First-principles data

Cr3O8 (P21/c) was studied in r2SCAN+U, where its computed smallest valence-to-conduction band separation at the same k-point equals 0.82 eV.
Within r²SCAN, monoclinic calcium superoxide (C2) is found to have a density of 2.30 g/cc, a ΔE vs. competing phases of 195 meV atom⁻¹ and an energy of cohesion of 3.80 eV atom⁻¹.
Within r2SCAN+D4, tetragonal Zn₂GaSbN₄ (I4̄) is found to have an atomic volume of 12.3 Å^3/atom.
Within GGA-PBE, Ti2NiCu (Pmma) is found to have a density of 6.49 g/cc, a ΔE vs. competing phases of 48 meV atom⁻¹, an energy of cohesion of 4.94 eV atom⁻¹ and a density of states at the Fermi level of 1.14 per eV per atom.
Experiment gives CuHgSCl (orthorhombic) a band gap of 1.52 eV (298 K). orthorhombic CuHgSCl (Pmma) was studied in HSE06+D3, where its computed Eg equals 2.22 eV.
orthorhombic thallium magnesium chloride (Pnma) was studied in HSE, where its computed smallest valence-to-conduction band separation at the same k-point equals 5.30 eV.
Within GGA-PBEsol, PaIr2Ga (P63/mmc) is found to have an average linear CTE at room temperature from full quasi-harmonic PBEsol calculations of 9.2 10⁻⁶/K and a PBEsol share of the thermal expansion from γ > 0 modes offset by γ < 0 modes at room temperature of 0.0 %.
Within vdW-DF3-opt2, Li2SnBr6 (R-3) is found to have an atomic volume of 26.3 Å^3/atom.